rubidium hexafluorotantalate(V) [Fm-3m], +1% uniaxial strain along [001] by PET-OMat-S (machine-learned potential) => volume 27 Å³/atom